Formula & Symmetry & Case & Theory & Remark & Formation energy [eV] \\
\hline
Ge7Si5C2 & R3m & neutral Ge vacancy (site 7 of 7), 42-atom cell, from the pure elements & HSE06 hybrid DFT & doubtful: it includes the strain energy of another functional's geometry & 3.11 \\
C$_7$GeSi$_8$ & F$\bar{4}$3m, No. 216 & C$_\text{i}$ (q = 0) center, 64-atom supercell, referenced to the pure elements & r2SCAN meta-GGA & - & 4.03 \\
Ti3CrPt12 & P4/mmm & neutral Ti vacancy (site 1 of 2), 32-atom cell, from the pure elements & r2SCAN meta-GGA & - & 3.85 \\
AlMg$_3$Y$_3$Zn$_2$ & P31m, No. 157 & v$_\text{Zn}$ (q = 0) center, 27-atom supercell, referenced to the pure elements & rev-vdW-DF2 & doubtful: it includes the strain energy of another functional's geometry & 1.79 \\
C$_2$GeSi$_2$Sn & P6$_3$mc, No. 186 & v$_\text{Ge}$ (q = 0) center, 36-atom supercell, referenced to the pure elements & r2SCAN meta-GGA & - & 0.54 \\
TiTaW2 & F-43m & neutral O interstitial, 32-atom cell, from the pure elements & HSE06 hybrid DFT & doubtful: it includes the strain energy of another functional's geometry & -3.14 \\
AlBaGeZn$_2$ & I4mm, No. 107 & v$_\text{Ge}$ (q = 0) center, 25-atom supercell, referenced to the pure elements & HSE06 hybrid DFT & doubtful: it includes the strain energy of another functional's geometry & 1.90 \\
Cd$_6$S$_2$Se$_3$Te & P3m1, No. 156 & Se$_\text{i}$ (q = 0) center, 48-atom supercell, referenced to the pure elements & r2SCAN+D3(BJ) & - & 1.48 \\
Ti2NbAl9 & I4/mmm & neutral Ti vacancy, 48-atom cell, from the pure elements & HSE06 hybrid DFT & doubtful: it includes the strain energy of another functional's geometry & 2.70 \\
HRbS & Cmcm, No. 63 & v$_\text{Rb}$ (q = 0) center, 24-atom supercell, referenced to the pure elements & DFT (PBEsol) & - & 3.66 \\
GeHf$_2$Si$_7$Ti$_2$ & C2, No. 5 & v$_\text{Si}$ (q = 0) center (next to 3 Hf, 5 Si and 2 Ti), 24-atom supercell, referenced to the pure elements & r2SCAN meta-GGA & - & 2.34 \\
Al$_4$In$_3$P$_4$Sb$_3$ & R3m, No. 160 & Al$_\text{i}$ (q = 0) center, 42-atom supercell, referenced to the pure elements & DFT (PBEsol) & - & 0.43 \\